{"compound": "FeSi-type OsSi", "space_group": "P213", "method": "HSE06 hybrid DFT", "theoretical E_g (direct) [eV]": 1.19, "bandgap calculated with spin–orbit coupling (SOC) [eV]": 0.76, "observed": "band gap = 0.34 eV (direct)"}
{"compound": "Ag2CdSnSe2S2", "space_group": "C2", "method": "r2SCAN+rVV10", "theoretical E_g (direct) [eV]": 0.39}